DFT results

crystal, symmetry, case, method, remark, result, expt.
CLa6O5, "C2/m, No. 12", -, PBEsol, -, Debye temperature derived from elastic moduli 383.2 K, -
Ca2CoCuN2, "Pmmm, No. 47", -, PBEsol+DMFT, -, largest local d moment surviving at long times in the paramagnet 1.647 μ_B; max. d-shell μ_inst 1.913 μ_B, -
beta-Cr2N, P-31m, "(10-10) surface, 12.3 Å film", HSE06, -, workfunction 4.3 eV, "Cr2N (P-31m): work function = 3.45 eV (film, ion-plasma coating, glow-discharge cleaned, contact potential difference)"
Pb5S2SeTe2, "C2/m, No. 12", -, LDA, -, computed widest band gap in the vicinity of the Fermi level 0.393 eV; computed energy gap between occupied and unoccupied states 0.393 eV, -
Au5Cu3, "Cmmm, No. 65", "neutral Au-site vacancy (VAu) (site 2 of 3), 32-atom cell, Au-rich", HSE06, doubtful: it includes the strain energy of another functional's geometry, ΔE_f 0.9 eV, -
calcite-type BFeO3, "R-3c, No. 167", "Co-for-Fe substitution (CoFe), 1 in 8", r2SCAN, -, total spin magnetic moment of the cell 0.998 μ_B; largest single-site spin moment (m_max) 4.105 μ_B, -
Hf3RuSZr3, "P1, No. 1", -, BEEF-vdW, -, electronic density of states near the Fermi level (within about 0.4 eV) 0.711 states/eV per atom, -
TiNb14Al, P4/mmm, "neutral Nb vacancy (site 1 of 5), 32-atom cell", r2SCAN, -, electronic density of states near the Fermi level (within about 0.4 eV) 1.151 states/eV per atom, -
Na4AgCl5, R-3m, "(11-20) surface, 7.9 Å film", PBEsol, -, computed band gap 2.9 eV, -
C54 Si2Ti, "Fddd, No. 70", "Pt-for-Ti substitution (PtTi), 1 in 12", PBEsol, -, electronic density of states near the Fermi level (within about 0.4 eV) 0.350 states/eV per atom, -
PPd3Sr, "C2/m, No. 12", "Au-for-Pd substitution (AuPd) (12-fold site), 1 in 18", r2SCAN, -, electronic density of states near the Fermi level (within about 0.4 eV) 0.387 states/eV per atom, -
Al5Fe4Ni, "P4/mmm, No. 123", -, PBEsol, -, "second-order elastic constant C13 138.2 GPa; second-order elastic constant C33 287.5 GPa; second-order elastic constant C44 144.5 GPa; largest single-site spin moment (m_max) 0.773 μ_B; Poisson's ratio (Voigt–Reuss–Hill average) 0.258; speed of sound (longitudinal, polycrystalline) 7.427 km s⁻¹", -
Ba2BiTaO6, C2/m, "Mg substituting for Bi, 1 in 4", BEEF-vdW, doubtful: it includes the strain energy of another functional's geometry, ΔE_sub -2.4 eV, -
Al6Cu2NiPt, "Cm, No. 8", -, PET-OMat-S (machine-learned potential), -, bulk modulus B 120 GPa, -
S3Sc8Se3Sn2, "C2/m, No. 12", -, HSE06, -, computed band gap 0.0 eV, -
FrRb3Se2, P-4m2, "neutral Rb vacancy (site 1 of 3), 24-atom cell, from the pure elements", HSE06, doubtful: it includes the strain energy of another functional's geometry, ΔE_f 2.7 eV, -